Q: What does r²SCAN give for a Ga atom (neighbours O at 1.83, 1.85 and 1.87 Å; H at 1.61 Å; nearest metal Zn at 2.97 Å; 1.61 Å from the defect) at an O vacancy holding one H (charge -1; as H on metal; the missing O was bonded to 1 In, 1 Ga and 2 Zn; nearest metals Ga at 1.9 Å, Zn at 2.1 Å, In at 2.4 Å, Zn at 2.6 Å and In at 3.3 Å) in amorphous phase of In-Ga-Zn-O with 1:1:4 cation stoichiometry (remark: not checked against measurements; a learned potential made the glass; it may ionize in a larger cell; metals trap two of the electrons, and in HSE06 such forms are almost never as stable as charge +1; without the cell's charged background, about 0.2 eV higher per unit of positive charge; with the core hole its sign may differ)?
A: The initial-state Ga 1s core-level binding energy shift relative to the Ga average in the defect-free film is 0.48 eV and the Ga 1s binding energy shift without final-state effects, relative to the same atom in the absence of the defect is 0.38 eV.